First-principles data

| Compound | System | Functional | Remark | Result |
|---|---|---|---|---|
| Nb on Hf's site in a stack of amorphous HfO2 between Ru(0001) electrodes | 2.5 Å from the electrode's outer plane at interface 1, at a site bonded to 5 O + 3 Ru, 10.5×10¹³ per cm² | PBEsol | one site in one model; only its sign was checked against measurements | electron injection barrier shift (positive = EWF increase) 0.11 eV |
| Hf(NEtMe)4 adsorbed on fluorinated monoclinic HfO2(-111), with 18.3 F per nm² | associative (non-dissociative) adsorption at 0.76 nm⁻² | r²SCAN+rVV10 | the surface is metastable, as it has a lower form; a bond of the surface opens | shortest interfacial Hf-F bond, adsorbate Hf to substrate F 2.38 Å; shortest interfacial N-Hf bond, adsorbate N to substrate Hf 2.12 Å; largest change in Hf–N bond distance upon adsorption 0.332 Å; largest change in C–N bond distance upon adsorption 0.029 Å; largest change in C–H bond distance upon adsorption -0.012 Å |
| O vacancy near the interface of amorphous Al₂O₃ on bixbyite In₂O₃(001) | 5.1 Å into the amorphous Al2O3 from interface 2, total charge +1, reaction: H in the O vacancy → the vacancy + H on a nearby anion | r²SCAN | one path at one site in one model; an end point may not be fully relaxed; not checked against measurements | barrier for the forward reaction 2.63 eV |
| (0001)-oriented GaN with OH (θ = 0.75) and H₂O (θ = 0.25) preadsorbed on separate top Ga atoms, plus HF adsorbed at an areal density of 5.7 × 10¹⁴ cm⁻² | 1.05 nm² slab cell | r²SCAN+rVV10 | a rebuilt layer, which a real surface needn't reach; the polar slab has an unscreened field; the starting surface has a lower form | ⟨q_Bader⟩ before modification, lifted surface N bonded to 1 added H -1.65 e; ⟨q_Bader⟩ after modification, lifted surface N bonded to 1 added H -1.32 e; mean bond length before surface treatment for the retained back bonds to gallium of a lifted surface nitrogen atom binding 1 added H 1.947 Å; mean intact N–Ga back-bond length after modification for a raised surface N atom bound to 1 added H 1.953 Å |
| addition of H⁺ and NO₃⁻ to [TaO(OH)₃(H₂O)₂](aq) with loss of H₂O to produce [Ta(NO₃)(OH)₄(H₂O)](aq) | ligand, in any protonation state: nitrate | ωB97M-V/SMD//B3LYP-D4 with 12 explicit outer waters plus a DLPNO-CCSD(T) correction found without them | not checked against measurements, and ωB97M-V/SMD's mean absolute error on binding constants is 1.8 log units | logarithm of the equilibrium constant (log_10 K) at 25 °C -1.0 |
| reaction Ru(CH2CHCHCH2)(CO)3(g) + 11/2 O2(g) → Ru(s) + 7 CO2(g) + 3 H2(g) | - | ωB97M(2) with measured sublimation enthalpies | the same calculation in ωB97M-V missed its lab check | heat of reaction at 298 K (ΔH) -23.69 eV |
| breakup of the free negative ion SeCl(SH)⁻ into Se(SH) and Cl⁻ fragments | - | ωB97M-V//ωB97X-D3(BJ) | not checked against measurements | D(0 K) 0.62 eV |
| O vacancy with added H near the interface of SiO2 on the polar faces of GaN | depth 0.7 Å in a-SiO₂ from interface 1 with the Ga face (0001) of GaN | TASK | one site in one model; shallow levels aren't counted; the passivant doesn't stay bonded at the defect; includes a wider rearrangement of the stack | most stable defect charge state with the Fermi energy at the valence-band maximum of GaN 3 e; stable charge state at the CBM of GaN -1 e |
| free-standing puckered GeS ML with S at one Ge site | - | rev-vdW-DF2 | the same atoms are lower as another defect; not checked against measurements | formation energy when neutral (from α-S and diamond-structure Ge) 1.55 eV; formation energy of the neutral defect under Ge-rich conditions 2.01 eV; formation energy of the neutral defect under S-rich conditions 1.08 eV |
| perovskite SrTiO3 with 2 Ta for Ti and 1 Sr vacancy in 8 formula units | lowest arrangement found, stress-free, space group P2, pseudocubic axes a ≤ b ≤ c | r²SCAN+rVV10 | not checked against measurements | lattice parameter a 3.891 Å; unit cell parameter b 3.897 Å; unit-cell dimension c 3.948 Å; unit-cell volume per formula unit (V/Z) 59.88 Å^3; mean interoctahedral B–X–B bond angle 170.1 °; largest deviation of α, β or γ from 90° 0.1 ° |
| InGaZnO₄ (amorphous, quench rate = 3 K/ps) | O atom (bonded to 1 Ga and 3 Zn; 3.45 Å from the defect) at an O vacancy holding two H (charge +2; as one H on metal and a hydroxyl; the missing O was bonded to 2 In and 1 Zn; nearest metals In at 2.1 Å, Zn at 2.1 Å, In at 2.2 Å, Ga at 2.9 Å and Zn at 3.4 Å) | HSE06 on r²SCAN geometries | such values missed their lab check; a learned potential made the glass | ¹⁷O quadrupolar coupling constant C_Q 3.70 MHz |
| amorphous SiO₂ surface with 4.1 OH groups per nm² | gain peak (mostly the O-H stretch of hydrogen-bonded OH bonded to Si; the higher in wavenumber of 2 such) in the infrared difference spectrum (after less before, reacting groups only, field normal to the surface, 20 cm-1 line width) of the step O-H* + Si(nPr)(OMe)3 → O-Si(nPr)(OMe)2* + MeOH, 1.5 nm² per periodic cell | r²SCAN+rVV10 | not checked against measurements; one small patch, and a learned potential made the glass; the product may have lower forms | ΔI_IR gained per cell (equal-height single line) 330 km/mol |
| NH₂ adsorbed on the chlorine-terminated Si₀.₅Ge₀.₅(100) surface with a (2×1) dimer reconstruction and a single Cl on each dimer atom | coverage 0.82 per nm², reacted: its N on 1 Ge and 1 Si, inserted into a surface bond, and in the surface 1 Ge-Si bond opened | rev-vdW-DF2//r²SCAN+rVV10 | not checked against measurements; electrons probably enter the slab's conduction band, so it's sensitive to the cell and method; one random arrangement of the alloy; other products may be lower | adsorption energy of the reacted state relative to the gas-phase molecule (negative if exothermic) -2.31 eV |
| amorphous InZnO_x (In/Zn = 1/3) | O atom (bonded to 4 Zn at 1.97 to 2.02 Å), defect-free quenched configuration #3 | r²SCAN with semicore states | such values missed their lab check; a learned potential made the glass | ¹⁷O quadrupolar coupling constant C_Q -2.19 MHz |
| Ru(Me-amd)(CO)2 adsorbed on Al-terminated RuAl(100) | Me-amd: N,N'-dimethylacetamidinate | r²SCAN+rVV10//rev-vdW-DF2 | the same calculation in rev-vdW-DF2 missed its lab check; some starts fell apart, so it may be short-lived | ΔE_f (vs. Ru(s), CH₄(g), NH₃(g), H₂O(g), H₂(g)) 6.21 eV |
| bare TiN(100) | reaction [C5H7O2]* + Hf(NMe2)4 → NMe2* + [C5H7O2]Hf(NMe2)3* (Hf(NMe2)4 = tetrakis(dimethylamido)hafnium) at a full inhibitor layer of acetylacetone (enol) (bound by Hacac → C5H7O2* + ½ H2; 3.4 per nm²), 1.78 nm² cell, gas at 10 Pa | transition-state theory on r²SCAN+rVV10 | not checked against measurements; from a constrained structure, not a true saddle; its electronic state is in doubt; with estimated vibrations | Arrhenius parameter E_a for the rate constant from the adsorbed state at 250 °C 3.52 eV; log10 of the prefactor of the reaction from the adsorbed state in s⁻¹ at 250 °C 7.8; common logarithm of the forward reaction rate coefficient (per second, from the adsorbed state) at 250 °C -26.1 |
| Si(100)-(2×1) with two H per dimer, one on each dimer atom | reaction Si-H* + Ru(dmbd)(CO)3 → Si-Ru(CO)3(dmbd·H)* (Ru(dmbd)(CO)3 = tricarbonyl(2,3-dimethylbutadiene)ruthenium), in-plane cell area 1.18 nm² | ωB97M-V//r²SCAN+rVV10 | r2SCAN+rVV10 missed its lab check on barriers; the saddle may be that of another motion | energy barrier with respect to the adsorbed state 1.59 eV; apparent barrier (transition state vs. separated reactants) 0.91 eV |
| hawleyite (cadmium sulfide) | nickel dopant on a cadmium site (Ni_Cd), using elemental reference phases for the atomic chemical potentials | HSE06 | a hybrid suits this metal reservoir poorly; not checked against measurements | formation energy with the Fermi level at midgap 0.49 eV; most stable charge state with the Fermi level at midgap 0.00 e; ΔE_f(q = 0) with the Fermi energy at the VBM 0.49 eV |
| PO/Rh(111) | - | rev-vdW-DF2 | this method missed its lab check | ΔE_form with H₂O, PH₃ and H₂ gases as the energy reference -2.24 eV |
| bare Co(0001) | ordered monolayer of the phosphonic acid C11H23O3P (R-PO(OH)2 → RPO3H* + ½ H2, R = undec-10-enyl), 3.81 molecules per nm², 1 per cell | BEEF-vdW on rev-vdW-DF2 geometries | not checked against measurements; uncertain by about 0.2 μB | Δμ_spin of the ferromagnetic slab (coated − uncoated) 0.1 μB per molecule |
| a-SiBCN (8 at.% H, Si₂₈B₂₄N₅₄C₈H₁₀ supercell) | reaction B-N + HF → B-F + H-N of one molecule with one B-N bond, at one 1.51 Å bond picked as typical, with the attacked B bonded to 2 N and 1 C, and the leaving N to 1 B and 2 Si at angles of 124° and 140° to the bond, with the molecule beside it, before it reacts | r²SCAN+rVV10 | the glass is a bond-switching model | net atomic charge on the attacked B (Bader) 2.19 e; leaving N Bader charge -2.26 e; net Bader charge on the reacting molecule's F -0.80 e; atoms-in-molecules (AIM) net charge of the transferred hydrogen 0.74 e |
| reaction BC* → B* + C* on Al/Rh-terminated RhAl(110) | - | harmonic transition-state theory on optB88-vdW//rev-vdW-DF2 | the same calculation in rev-vdW-DF2 missed its lab check on barriers | lg(k_fwd/s⁻¹) at 200 °C -2.6; lg(k_fwd/s⁻¹) at 300 °C 0.2; lg(k_fwd/s⁻¹) at 400 °C 2.1; log10 of the reverse reaction rate per site in s⁻¹ at unit coverages and 300 °C 6.5 |
| a single W adatom on one layer of pseudomorphic Pt on W(110) | - | r²SCAN+rVV10 | this method missed its lab check on metal adatoms; the added element's arrangement is assumed | adsorption energy relative to the free atom (negative = bound) -5.104 eV |
| a shorted capacitor of polar (Pca21) Hf0.5Zr0.5O2 (001) between Ti-ended TiN(111) electrodes | 8 cation planes thick, ordered alloy, rock-salt TiN strained to fit the film, abrupt single-domain model, polarization counted from cubic fluorite, polarized from bottom to top, with one O vacancy in the outermost layer at the bottom interface, one per 79 Å², neutral cell, planes counted from the interface that the polarization points away from | r²SCAN+rVV10 | not checked against measurements; the film became distorted at an interface | change in band position relative to the Fermi level in cation plane 1 on introducing the defect 0.08 eV; change in band position relative to the Fermi level in cation plane 2 on introducing the defect 0.01 eV; change in band position relative to the Fermi level in cation plane 3 on introducing the defect 0.01 eV; change in band position relative to the Fermi level in cation plane 4 on introducing the defect 0.01 eV; change in band position relative to the Fermi level in cation plane 5 on introducing the defect 0.00 eV; change in band position relative to the Fermi level in cation plane 6 on introducing the defect -0.01 eV |